rock salt titanium monocarbide (Fm$\bar{3}$m), conduction-band electrons
functional: HSE06 with spin–orbit coupling
Seebeck coefficient S at T = 300 K and doping concentration 1e+18 cm⁻³: -3 uV/K
Seebeck coefficient S at T = 300 K and doping concentration 1e+19 cm⁻³: -3 uV/K
Seebeck coefficient S at T = 300 K and doping concentration 1e+20 cm⁻³: -3 uV/K
Seebeck coefficient S at T = 300 K and doping concentration 1e+21 cm⁻³: -3 uV/K

CuZn$_2$InSe$_4$ (copper zinc indium selenide) (I$\bar{4}$2m), conduction-band electrons
functional: r2SCAN with spin–orbit coupling
remark: The undoped crystal's own electrons and holes change the coefficient by 10 μV/K or more up to 10¹⁸ per cm³ at 900 K, and the second set's often at heavier doping and lower temperature too. Those values hang on the gap, and on giving electrons and holes the same relaxation time. r2SCAN usually makes a gap too narrow. HSE06 gives these bands a gap of 1.37 eV
Seebeck coefficient S at T = 300 K and doping concentration 1e+18 cm⁻³: -193 uV/K
Seebeck coefficient S at T = 300 K and doping concentration 1e+19 cm⁻³: -64 uV/K